Simulation summary

crystal  symmetry  method  B0 [GPa]
C7H2Ag2O6  C2/c  r2SCAN+rVV10  44
monoclinic ferric arsenate  -  r2SCAN+U  82